Simulation summary

BaC₂NiO₆ [R3̄m, rhombohedral] | LDA+U (remark: not the ground state) | maximum spin magnetic moment on a single atom: 1.813 Bohr magnetons
Pt₃ReS₈ [C2/m, monoclinic] | rVV10 | enthalpy of formation: -0.39 eV atom⁻¹
CH₇N₇O₄ [Pc, monoclinic], under biaxial strain of +1.5% in the (001) plane | rVV10 | calculated lowest direct bandgap: 2.217 eV
BTaW [P4/mbm, tetragonal] | MACE-MPA-0 (machine-learned potential) | incompressibility: 324 GPa
Br₂F₂Ru [Cmmm, orthorhombic] | r2SCAN+rVV10 (remark: not the ground state; doubtful) | hole effective mass m_h* harmonically averaged over directions: 1.228 mₑ
C₂TaW [Imm2, orthorhombic], fixed TaWN₂ cell | r2SCAN meta-GGA | density of states within about 0.2 eV of the Fermi energy: 0.576 states/eV per atom | shear modulus (VRH average): 234.2 GPa | isotropic Young's modulus in the Voigt–Reuss–Hill (VRH) scheme: 590.9 GPa | isotropic Poisson ratio (VRH): 0.262 | longitudinal sound velocity v_l (polycrystalline): 6.856 km/s | polycrystalline shear wave velocity: 3.896 km/s
gamma''-NbNi₃ [I4/mmm, tetragonal], (001) in-plane biaxial strain of +1.5%, no out-of-plane cell relaxation | AM05 | density of states within about 0.2 eV of the Fermi energy: 0.442 states/eV per atom | Fermi-surface average of v_F: 3.875 10⁵ m/s
Fe₅Ni₃ [I4/mmm, tetragonal] | BLYP (remark: doubtful: it includes the strain energy of another functional's geometry) | enthalpy of formation: 0.06 eV atom⁻¹
MgO₈P₄ [P1̄, triclinic] | r2SCAN+D3(BJ) | hole effective mass m_h* harmonically averaged over directions: 1.806 mₑ
HfZr2NiSi4 [Pm], -1.5% biaxial strain in the (010) plane | MACE-MPA-0 (machine-learned potential) | average volume per atom: 16.0 A^3/atom
HfTiGe [P4/nmm] | r2SCAN meta-GGA | density ρ: 9.393 g/cc | avg. NN distance r_NN: 2.720 Å | cell parameter a: 3.794 Å | unit cell dimension c: 7.344 Å | average nearest-neighbor distance at the 9-coordinate Ge site: 2.744 Å
Mg₄S₃Te₃Zn₂ [P3m1, trigonal], fixed Cd₄Zn₂S₃Te₃ cell | r2SCANh | calculated band gap: 2.37 eV
AgScZn₆ [Cmmm, orthorhombic], ordered variant in P4/mmm | SG4 | calculated band gap: 0.00 eV
C₁₂H₄F₄Cl₂Se₂ [P1̄, triclinic], -1.5% strain along the [010] axis, no transverse cell relaxation | HSE06+D3 (remark: doubtful) | hole effective mass m_h* harmonically averaged over directions: 1.057 mₑ
La4PdO8 [Cmmm] | DD-r2SCANH | calculated lowest direct bandgap: 3.445 eV
O₃S [P4̄2₁c, tetragonal] | N12 | calculated band gap: 5.73 eV